Computed values

The neutral v_Se defect (3-fold site) in BaCu4Se3 (space group Cmcm) (32-atom simulation cell) was studied in r2SCAN, where its mean outward NN displacement Δr around the defect equals -0.160 Å and its largest displacement of a host atom equals 0.284 Å.